First-principles data

Q: What does DFT (PBEsol) give for tetragonal CuKNa₂O₂ (space group I4mm, No. 107) (at a pressure of 4 GPa)?
A: The CBM effective mass is 0.90 m_e.

Q: What does PBE+D3 give for tetragonal ordered Ga₀.₅Al₀.₅N (space group P4/mmm, No. 123) (biaxial ε_∥ = -2.4%, (001) plane)?
A: The average volume per atom is 8.7 Å^3/atom.